Computed values

tetragonal WSi2
functional: r²SCAN
critical temperature Tc (Coulomb pseudopotential μ* = 0.10): 0.00 K
critical temperature Tc (Coulomb pseudopotential μ* = 0.16): 0.00 K

MnZn2Te3 (Cc)
functional: r2SCAN+rVV10 and PBEsol+U
k²_max (thickness-shear mode): 0.1 %
thin-film piezo coefficient e31f (max.): 0.05 C/m2
maximum harvesting FOM (e31,f)²/(ε_0ε_r): 0.02 GPa

SnPtS4 (P2/m)
functional: r2SCAN+rVV10
cell volume per atom: 20.9 A^3/atom

TiMoP3O12 (R3c)
functional: r2SCAN+U
remark: has imaginary modes; without LO-TO splitting
maximum zone-center phonon frequency (no LO-TO splitting): 1277 cm⁻¹